Computed values

indium gallium zinc oxide (ZnInGaO4) (R3m), Fe replacing Zn, modeled as ordered, 1 x 10^20 defects per cm^3 of charge +1 and 5 unpaired spins, ignoring phonon scattering by free carriers, within the RTA at 300 K / PBEsol (partly with r2SCAN force constants) + T-matrix and Boltzmann transport (remark: the same calculation in r2SCAN missed its lab check on dopants that give free carriers; the defect's scattering is probably a little low; leaves out scattering by the defect's spin or reorientation; the real, disordered material conducts heat much less well) / phonon mean free path ℓ at which the normalised accumulated κ is 50%: 170 nm
monoclinic ZrO2 (P21/c), H on O's site, threefold O site, charge +1, no free-carrier scattering, 1e20 defects/cm³, 300 K, relaxation-time approximation / HSE06 (partly with r2SCAN force constants) + T-matrix and Boltzmann transport (remark: the same calculation in r2SCAN missed its lab check on dopants that give free carriers; the defect's scattering is probably a little low; the host's anharmonic force constants fit less well than usual) / phonon mean free path ℓ at which the normalised accumulated κ is 50%: 26 nm